Simulation summary

[r²SCAN on r²SCAN+rVV10 geometries] amorphous InGaZnO4 with 6.9 OH per nm², surface Zn atom (bonded to 4 O; 2.5 Å below the adsorbate-free surface's top heavy atom) beside the adsorbed product of the step O-AlMe2* + H2O → O-AlMe(OH)* + CH4 (earlier: AlMe3 monomer binds at O-H and loses Me as CH4), coverage 0.86 per nm² (remark: one small patch, and a learned potential made the glass; the surface is metastable, as it has a lower form; the product may have lower forms): ground-state QTAIM charge of Zn = 1.31 e, final-state Bader charge of Zn, including the core-hole charge = 1.91 e
[r²SCAN on r²SCAN+rVV10 geometries] hydroxylated (0001) slab of wurtzite ZnO (bridging OH: 5.6 nm⁻²), surface Zn atom (bonded to 3 O, and to Cl of the adsorbate; 1.1 Å below the adsorbate-free surface's top heavy atom; one of 2 alike) beside the adsorbed product of the step O-H* + ZrCl4 → O-ZrCl3* + HCl, surface coverage 0.92 nm⁻² (remark: the slab has an unscreened polarization field; the product may have lower forms): ground-state QTAIM charge of Zn = 1.30 e, final-state Bader charge of Zn, including the core-hole charge = 1.87 e
[r2SCAN] CuAl2 intermetallic in I4/mcm, vacancy-assisted zinc migration, substitutional on the Al site, paired with V_Al: Q_Bader(Zn), lowest-energy state = 0.13 e, m_Zn, lowest-energy state = 0.0 μ_B, relaxation volume in the lowest-energy state = -3.4 Å³, d_min(Zn-Cu) in the lowest-energy configuration = 2.53 Å, d_min(Zn-Al) in the lowest-energy configuration = 2.81 Å
[r2SCAN] an extra Zn atom in amorphous Al3O3N, charge +1, mean over cells' lowest sites (remark: a learned potential made the glass): Bader charge of Zn = 0.77 e, spin moment of the whole cell (N↑ − N↓) = 1 μ_B
[r²SCAN on r²SCAN+rVV10 geometries] bare zinc-blende ZnS(110), surface Zn atom (bonded to 3 S; 0.5 Å below the surface's top heavy atom; one of 6 alike): ground-state QTAIM charge of Zn = 0.90 e, final-state Bader charge of Zn, including the core-hole charge = 1.38 e
[r²SCAN+rVV10] Zn adatom on a free-standing 1T-TiS2 monolayer with a nearest-neighbour S divacancy across the layer, one vacancy in the top and one in the bottom face, at the relaxed adatom position: Bader charge of Zn = 0.16 e, Hirshfeld moment on Zn = 0.01 μ_B, spin moment of the whole cell (N↑ − N↓) = 4 μ_B, closest Zn–S distance = 2.46 Å, closest Zn–Ti distance = 2.67 Å
[r²SCAN+rVV10] one Zn atom on free-standing pristine monolayer GaSe, where it lands: Bader charge of Zn = 0.03 e, Hirshfeld moment on Zn = 0.00 μ_B, spin moment of the whole cell (N↑ − N↓) = 0 μ_B, closest Zn–Se distance = 3.67 Å
[r²SCAN (VASP)] Al in Fm-3m, Zn substituting for Al at an intrinsic stacking fault (ISF) on (111): Bader charge on Zn at the site closest to the fault plane = -0.5 e, distance from Zn on the site closest to the fault plane to its nearest Al neighbor = 2.805 Å, off-center displacement of Zn at the site closest to the fault plane = 0.02 Å, QTAIM charge of Zn at a site remote from the fault = -0.5 e, shortest Zn–Al bond length far from the fault = 2.814 Å, off-site shift Δr(Zn) at a site remote from the fault = 0.00 Å
[r2SCAN] added Zn atom in a-SiO2, charge state +2, ground-state site in each structural model, averaged over models (remark: a learned potential made the glass): Bader charge of Zn = 1.42 e, spin moment of the whole cell (N↑ − N↓) = 0 μ_B
[r2SCAN] tantalum carbide (TaC) in Fm-3m, zinc on the tantalum site: Bader charge on Zn = 1.09 e, local magnetic moment on Zn = 0.0 μ_B, Ω_rel = -0.3 Å³, nearest Zn–C separation = 2.26 Å
[r2SCAN] nickel silicide (NiSi) in Pnma, zinc on the nickel site: Bader charge on Zn = 0.13 e, local magnetic moment on Zn = 0.0 μ_B, Ω_rel = 6.1 Å³, nearest Zn–Si separation = 2.38 Å, nearest Zn–Ni separation = 2.59 Å
[r²SCAN+rVV10] one Zn atom on a free-standing 1H-WSe2 sheet with an isolated W vacancy, adatom arriving from the upper side, at its relaxed position: Bader charge of Zn = 0.86 e, Hirshfeld moment on Zn = 0.05 μ_B, spin moment of the whole cell (N↑ − N↓) = 2 μ_B, closest Zn–Se distance = 2.59 Å